Ag on Y's site in YAG (Y3Al5O12) (Ia-3d) was studied in DFT (r2SCAN), where its nearest-neighbour distance d_NN of Ag (neighbour: O), charge +2 equals 2.16 Å, its distance of the Ag atom from the lattice site, charge +2 equals 0.01 Å, its nearest-neighbour distance d_NN of Ag (neighbour: O), charge -1 equals 2.24 Å and its distance of the Ag atom from the lattice site, charge -1 equals 0.15 Å.